Calculated properties

r2SCAN+rVV10 shifted to the HSE06 gap predicts that Cs<sub>4</sub>Pm<sub>3</sub>BiS<sub>8</sub> (R-3m, #166) has a n<sub>∞</sub> of 2.29, an ion-clamped dielectric constant of 5.24, a RI at 589 nm of 2.42, a long-wavelength refractive-index anisotropy of 0.108, a refractive-index anisotropy at 589 nm of 0.143 and a V<sub>d</sub> of 13.
r2SCAN shifted to the HSE06 gap predicts that AgGaSiS<sub>4</sub> (I-4, #82) has a n<sub>∞</sub> of 2.32, an ion-clamped dielectric constant of 5.38, a RI at 589 nm of 2.42, a long-wavelength refractive-index anisotropy of 0.050, a refractive-index anisotropy at 589 nm of 0.051 and a V<sub>d</sub> of 17.